ωB97X-D3(BJ) run on gaseous ZrCpBr3⁺, doublet, cation of: tribromo(cyclopentadienyl)zirconium finished: shortest Zr–C bond length (central atom to ligand) = 2.543 Å, longest center-to-ligand Zr–C distance = 2.605 Å, shortest Zr–Br bond length (central atom to ligand) = 2.437 Å, longest center-to-ligand Zr–Br distance = 2.463 Å, minimum Br-Zr-Br angle = 108 degrees, largest angle subtended at Zr by two Br atoms = 111 degrees
ωB97X-D3(BJ) run on gaseous Zr(MeCp)Me(OMe), name: methoxo(methyl)(methylcyclopentadienyl)zirconium finished: shortest Zr–C bond length (central atom to ligand) = 2.261 Å, longest center-to-ligand Zr–C distance = 2.552 Å, R_Zr–O = 1.932 Å, C-Zr-MeCp angle = 112 degrees, C–Zr–O interatomic angle = 113 degrees, MeCp-Zr-O angle = 135 degrees